First-principles data

compound  symmetry  theory  change of the mean refractive index with pressure [10⁻³ per GPa]  largest acousto-optic figure of merit for longitudinal sound [10⁻¹⁵ s³/kg]  largest Brillouin figure n⁷p²/ρv [10⁻⁹ m² s/kg]
CsGeH3  Cm  DFT-r2SCAN  91.72  202.65  897.5